DFT results

We ran r2SCAN-D4//ωB97X-D3(BJ) on dissociative ionization of gaseous GaCl<sub>2</sub>(AsH<sub>3</sub>) by electron impact to give GaCl<sub>2</sub> + AsH<sub>3</sub>⁺ + 2 e⁻ (remark: not checked against measurements) and found that its thermochemical onset at 0 K is 10.11 eV.
We ran LDA + Kubo-Greenwood on PBEsol geometries on a random distribution of ruthenium vacancies in tetragonal Ru<sub>2</sub>Al<sub>3</sub> (space group I4/mmm) (6.0 per 100 lattice sites, or 15% of the Ru sites, atoms at rest, averaged over directions) (remark: not checked against measurements) and found that its residual resistivity ρ<sub>0</sub> is 114 μΩ cm and its residual resistivity per unit defect concentration is 19 μΩ cm per % of sites.
We ran B3LYP-D4/C-PCM with no outer waters on [FeCl<sub>3</sub>(OH)]²⁻(aq) (tetrahedral, quintet) and found that its d(O–H) of the most positively charged hydrogen is 0.969 angstrom, its zero-point energy is 37.0 kJ/mol and its iron coordination number (CN) is 4.
When Pd at the Si position (Pd<sub>Si</sub>) in alpha-quartz SiO<sub>2</sub> (space group P3<sub>2</sub>21) (net spin 1 μB at charge +1 and 2 μB at charge 0) is calculated with DD-r2SCAN (remark: the spin is unsure; a lower state was found), the mass-weighted structural difference ΔQ = (Σ m<sub>i</sub> ΔR_i²)^½ between charge states +1 and 0 is 2.38 amu^½ Å and the max. atomic displacement, +1/0 is 0.16 angstrom.
When the reaction hfac* → CHC(CF3)O* + CF3CO* on Ru(0001) (hfac: hexafluoroacetylacetonate) is calculated with optB88-vdW//rev-vdW-DF2 (remark: not checked against measurements), the reaction energy for separately adsorbed reactants and products is 0.12 eV.
When a surface W atom (bonded to 2 H and 10 W, and to 2 C of the adsorbate; 0.2 Å above the adsorbate-free surface's top heavy atom) beside intact adsorbed (2,4-dimethylpentadienyl)(ethylcyclopentadienyl)ruthenium on clean (110) surface of tungsten (coverage 0.88 per nm²) is calculated with r2SCAN on r2SCAN+rVV10 geometries (remark: partly dissociated, with a bond stretched by over 18%), the ground-state QTAIM charge of W is 0.26 e and the final-state partial charge on W from Bader analysis, including the charge of the core hole is -0.28 e.
When 2H-stacked WSe<sub>2</sub> (P63/mmc) in which niobium substitutes for 2% of the tungsten atoms (impurity density 3.2×10²⁰ cm⁻³) (bulk layered crystal, periodic array of neutral dopants, at the undoped r2SCAN+rVV10 lattice, no spin-orbit coupling) is calculated with r2SCAN on r2SCAN+rVV10 geometries (remark: not checked against measurements), the band velocity at E<sub>F</sub> normalised to the undoped value after correction for band folding by the dopant array is 0.97, the retained spectral weight (unfolded band, Fermi surface) is 84 %, the niobium admixture in the band at the Fermi energy is 5.1 % and the projection of the pristine host band onto the atom the dopant replaces, at the Fermi surface is 1.4 %.
We ran B2GP-PLYP-D3(BJ)//ωB97X-D3(BJ) on the gas-phase dissociative electron attachment e⁻ + Co(tBu-dad) → Co⁻ + tBu-dad (tBu-dad: 1,4-di-tert-butyl-1,4-diazabutadiene) (remark: not checked against measurements; a ground state's spin is unsure) and found that its thermochemical onset at 0 K is 1.21 eV.
We ran LAK on r2SCAN geometries on a Ga atom (bonded to 5 O at 1.88 to 2.12 Å) in a-In-Ga-O (cation ratio In:Ga = 3:1) (defect-free, quenched sample 1) (remark: such values missed their lab check; a learned potential made the glass) and found that its C_Q(⁷¹Ga) is -17.9 MHz.
We ran PBE0-D3(BJ) on the gas-phase reaction Al(CH3CH(CH2)CH3)2(acac) → Al(CH3C(O)CHC(CH2)O)(CH3CH(CH2)CH3) + CH3CH(CH3)CH3 (acac: acetylacetonate) (remark: not checked against measurements) and found that its reaction enthalpy at 298 K is 98.9 kJ/mol and its reaction entropy change, ΔS<sub>r</sub>, at 298 K and 1 bar is 169 J/(mol K).
We ran HSE06 on r2SCAN geometries on an In atom (bonded to 6 O; 3.24 Å from the defect) at an O vacancy holding one H (charge -1; as H on metal; the missing O was bonded to 1 Ga and 2 Zn; nearest metals Zn at 1.6 Å, Zn at 1.9 Å, Ga at 2.0 Å, Zn at 2.9 Å and Ga at 3.3 Å) in amorphous In-Ga-Zn oxide (In:Ga:Zn = 1:1:2) (remark: such values missed their lab check, which had only other elements; a learned potential made the glass; it may ionize in a larger cell; metals trap two of the electrons, and in HSE06 such forms are almost never as stable as charge +1) and found that its QCC C_Q for In-115 is 201 MHz.
We ran r2SCAN-D4//ωB97X-D3(BJ) on the reaction RuI(CO)<sub>2</sub>(g) + e⁻ → Ru(CO)<sub>2</sub>⁺(g) + I(g) + 2e⁻ (remark: not checked against measurements) and found that its thermochemical onset at 0 K is 10.55 eV.